Simulation summary

[r2SCAN meta-GGA] Ca₃MgGa₃ in Cmcm, orthorhombic: average Bader charge of Ca = 1.34 e, average Bader charge of Mg = 1.18 e, average Bader charge of Ga = -1.73 e
[r2SCAN+U] Cu₂V₆O₁₅ in P1̄, triclinic: average Bader charge of Cu = 1.01 e, average Bader charge of V = 2.27 e, average Bader charge of O = -1.04 e
[r2SCAN+U] Co₂Mn₃Fe(PO₄)₆ in P1, triclinic: average Bader charge of Co = 1.52 e, average Bader charge of Mn = 2.09 e, average Bader charge of Fe = 2.07 e, average Bader charge of P = 3.90 e, average Bader charge of O = -1.45 e
[r2SCAN meta-GGA] ZrVB₃ in Cmcm, orthorhombic: average Bader charge of Zr = 1.67 e, average Bader charge of V = 1.10 e, average Bader charge of B = -0.92 e
[r2SCAN meta-GGA] DyCo₁₂B₆ in R3̄m, rhombohedral: average Bader charge of Dy = 1.77 e, average Bader charge of Co = 0.04 e, average Bader charge of B = -0.38 e
[r2SCAN meta-GGA] Sr₃In₃Ga in C2/m, monoclinic: average Bader charge of Sr = 1.32 e, average Bader charge of In = -1.04 e, average Bader charge of Ga = -0.83 e
[r2SCAN+U] ZnWF₆ in R3̄, rhombohedral: average Bader charge of Zn = 1.57 e, average Bader charge of W = 2.78 e, average Bader charge of F = -0.73 e
[r2SCAN+rVV10] KInTe₂ in I4/mcm, tetragonal: average Bader charge of K = 0.80 e, average Bader charge of In = 0.83 e, average Bader charge of Te = -0.81 e